tetragonal niobium nitride (Nb₄N₃) in I4/mmm, vacancy-assisted Zr migration, Nb-site species + V_Nb pair, chemical-potential range cut off by elemental precipitation or spontaneous vacancies, stability against other compounds not imposed
functional: r2SCAN
remark: this method missed its lab check; diffusion in real samples may be far faster
activation energy of diffusion with equilibrium vacancies (Nb-rich): 5.65 eV
activation energy of diffusion with equilibrium vacancies (N-rich): 4.02 eV